First-principles data

BaTe3 [P-421m, tetragonal]; GGA-PBE; lowest optical phonon at the zone centre (negative if imaginary) 28.66 cm⁻¹
ScGa2AlO6 [R3]; SevenNet-0 (machine-learned potential); lowest optical phonon at the zone centre (negative if imaginary) 155.1 cm⁻¹
Nb2S3Se [P3m1]; GFN1-xTB (tight binding); lowest optical phonon at the zone centre (negative if imaginary) -46.92 cm⁻¹
ordered InP0.5As0.5 [P-4m2, tetragonal]; PET-OMAD-S (machine-learned potential); lowest optical phonon at the zone centre (negative if imaginary) 57.74 cm⁻¹
TiW [Pm-3m, cubic], +1% biaxial strain in the (001) plane; PET-OMAD-S (machine-learned potential); lowest optical phonon at the zone centre (negative if imaginary) 255.7 cm⁻¹
ordered AlP0.5Sb0.5 [R3m, rhombohedral]; GGA-PBE; lowest optical phonon at the zone centre (negative if imaginary) 74.36 cm⁻¹
Te-I, +3.6% uniaxial strain along [0001]; PBE+D3(BJ); lowest optical phonon at the zone centre (negative if imaginary) 76.86 cm⁻¹
BN [P63/mmc], +2% biaxial strain in the (0001) plane, other dimensions held; vdW-DF-cx; lowest optical phonon at the zone centre (negative if imaginary) 47.66 cm⁻¹
wurtzite CdS, +6.75% shear strain between [0001] and [1-100]; r²SCAN; lowest optical phonon at the zone centre (negative if imaginary) 41.78 cm⁻¹
GeSe, sheet, -1.5% biaxial strain in its plane; PET-OMAD-S (machine-learned potential); lowest optical phonon at the zone centre (negative if imaginary) 72.97 cm⁻¹
Mn2HgSn [Pmmm, orthorhombic]; PET-OMat-S (machine-learned potential) (remark: not the ground state); lowest optical phonon at the zone centre (negative if imaginary) 49.48 cm⁻¹
GeSn2N4 [I-42d, tetragonal], at 8 GPa; PET-OMat-S (machine-learned potential); lowest optical phonon at the zone centre (negative if imaginary) 88.12 cm⁻¹
SnMoS4 [P-6m2]; LDA; lowest optical phonon at the zone centre (negative if imaginary) 38.10 cm⁻¹
WS2, two-dimensional (2D) nanosheet, +4.5% uniaxial strain along a shortest lattice vector, other dimensions held; MACE-MPA-0 (machine-learned potential); lowest optical phonon at the zone centre (negative if imaginary) 250.8 cm⁻¹
ordered Si0.5Ge0.5 [R-3m, rhombohedral]; GFN1-xTB (tight binding); lowest optical phonon at the zone centre (negative if imaginary) 65.10 cm⁻¹
Hf5SnN6 [C2/m, monoclinic]; PET-OMat-S (machine-learned potential); lowest optical phonon at the zone centre (negative if imaginary) 75.48 cm⁻¹